{"compound": "rock-salt LaSe", "method": "MACE-MPA-0 (machine-learned potential)", "shear modulus (Hill average) [GPa]": 32.48, "Young's modulus (Hill average) [GPa]": 83.93, "elastic constant C11 [GPa]": 162.3, "elastic constant C12 [GPa]": 19.69, "elastic constant C44 [GPa]": 17.99, "Poisson's ratio (Hill average)": 0.292}
{"compound": "monoclinic Ge2Si5", "space_group": "Cm", "system": "under 1 GPa", "method": "GFN1-xTB (tight binding)", "calculated smallest direct gap [eV]": 0.646}
{"compound": "cubic TiGe", "space_group": "F-43m", "method": "DFT (PBE)", "remark": "without LO-TO splitting", "highest zone-center phonon frequency [cm-1]": 243}
{"compound": "cubic PtPdSi", "space_group": "F-43m", "method": "DFT (PBE)", "lowest optical phonon at the zone centre (negative if imaginary) [cm⁻¹]": 170.9}